| crystal | system | method | remark | result |
|---|---|---|---|---|
| α-cristobalite SiO2(101) with 4.9 single silanols per nm² | reaction O-H* + HfCp(NMe2)3 → O-Hf(NMe2)3* + CpH (first ligand exchange), 1.63 nm² cell | r2SCAN+rVV10 | this method missed its lab check on barriers; a higher saddle may lie on the way | activation barrier relative to the adsorbed state 0.87 eV; ETS relative to separated reactants -0.22 eV |
| hydrogen-terminated Si(001)-2×1 surface, in-plane strain −1.5% (positive = tensile) | reaction BH3(g) + H* → BH2* + H2(g) (exchange with a surface group; the two bonds swap partners) at a surface Si atom, surface supercell of 2.29 nm² | HSE06-D3(BJ)//r2SCAN+rVV10 | not checked against measurements; a higher saddle may lie on the way; no saddle was found | activation barrier relative to the adsorbed state 0.88 eV |
| stepped Si(001)-(2×1) with rebonded SB steps, H-terminated except at the reaction site | reaction SiH4(g) → SiH3* + H* (dissociative adsorption; SiH3 goes to the Ge atom and H to the Si atom) at two neighbouring rebonded atoms at a step's foot (bare Si and bare Ge), surface supercell of 4.73 nm² | rev-vdW-DF2//r2SCAN+rVV10 | r2SCAN+rVV10 missed its lab check on barriers | activation barrier relative to the adsorbed state 0.13 eV; ETS relative to separated reactants -0.38 eV; activation energy of the reverse reaction 1.82 eV |
| amorphous Si₃N₄ film surface with NH₂ and NH site densities of 4.3 and 4.3 nm⁻², respectively | reaction [C5H7O2]* + Hf(OiPr)4 → OiPr* + [C5H7O2]Hf(OiPr)3 (Hf(OiPr)4 = tetraisopropoxohafnium) at a full inhibitor layer of acetylacetone (enol) (bound by Hacac + NH2* → C5H7O2* + NH3; 3.4 per nm²), supercell area of 1.16 nm² | rev-vdW-DF2//r2SCAN+rVV10 | not checked against measurements; crowded by its periodic images; from a constrained structure, not a true saddle; its edge-sharing tetrahedra may be unusually reactive; one patch of a glass that a learned potential made; the slab has a lower form | activation energy from the adsorbed state 5.71 eV |
| amorphous HfO₂ surface with an OH density of 6.7 nm⁻² | reaction EtOH → OEt* + H* (by O-H scission; EtOH = ethanol), supercell area of 1.19 nm² | HSE06-D3(BJ)//r2SCAN+rVV10 | r2SCAN+rVV10 missed its lab check on barriers; one patch of a glass that a learned potential made | activation energy from the adsorbed state 0.59 eV; ETS relative to the separated reactants -0.57 eV |
| H-covered Ge(110) surface, apart from the reacting sites | reaction SiH4(g) → SiH3* + H* (dissociative adsorption) at two bonded surface atoms (bare Ge and bare Ge), surface supercell of 1.36 nm² | r2SCAN+rVV10 | this method missed its lab check on barriers | activation barrier relative to the adsorbed state 0.71 eV; ETS relative to separated reactants 0.42 eV; activation energy of the reverse reaction 2.04 eV; energetic span δE, max(Ej − Ei) with state j after state i 0.71 eV |
| hydroxylated α-Al₂O₃(0001) surface (15.3 bridging OH nm⁻²) | reaction O-H* + TaCl5 → O-TaCl4* + HCl (first ligand exchange), surface supercell of 1.37 nm² | rev-vdW-DF2//r2SCAN+rVV10 | r2SCAN+rVV10 missed its lab check on barriers; a lower path may exist | forward barrier from an intermediate state 0.81 eV; ETS relative to separated reactants -0.75 eV; Eb,rev from an intermediate state 0.63 eV; overall barrier height, largest energy difference between any state and a later, higher one, counting desorption 0.89 eV |